Calculated properties

At the r²SCAN on PBEsol geometries level, amorphous Mo36Si24N40 (melt-quenched) (remark: a learned potential made the glass) shows a D(E_F) of 0.35 states/(eV atom).

According to r²SCAN on r²SCAN+rVV10 geometries, the adsorbed product of the step O-H* + O-Zr(C5H5)(NMe2)2* → (O)2Zr(C5H5)(NMe2)* + HNMe2 (earlier: ZrCp(NMe2)3 binds at O-H and loses NMe2 as HNMe2) on am-InGaZnO₄ with a surface OH concentration of 6.9 per nm² (at a coverage of 0.86/nm²) (remark: one small patch, and a learned potential made the glass; the surface is metastable, as it has a lower form; the product may have lower forms) has an adsorption-induced vacuum level shift ΔE_vac (relative to the surface without adsorbate) of -0.58 eV.